When a Zn atom (bonded to 4 O at 2.01 to 2.04 Å) in amorphous gallium-zinc oxide (2:1 Ga:Zn) (defect-free, melt-quenched sample 2) is calculated with HSE06 on r2SCAN geometries (remark: such values missed their lab check; a learned potential made the glass), the C_Q(⁶⁷Zn) is 26.3 MHz.
We ran HSE06 on r2SCAN geometries on a Zn atom (bonded to 4 O at 2.01 to 2.02 Å) in amorphous phase of In-Ga-Zn-O with 2:1:3 cation stoichiometry (defect-free, melt-quenched sample 1) (remark: such values missed their lab check; a learned potential made the glass) and found that its C_Q(⁶⁷Zn) is -16.3 MHz.